First-principles data

With r2SCAN+rVV10, we obtain for an F atom (in F2S; bonded to S; one of 2 alike) of reacted SF4 (split into F2OS (with O from the slab, with no bond to the surface), HF (with H from the slab, with no bond to the surface) and F (on Al)) on Al2O3 (amorphous, 7.2 surface OH per nm²) (coverage 0.90 per nm²) (remark: one small patch, and a learned potential made the glass; the surface is metastable, as it has a lower form; other products may be lower) a fluorine–sulfur bond length of 1.60 angstrom and a perpendicular height above the outermost heavy atom of the adsorbate-free substrate of 0.8 angstrom.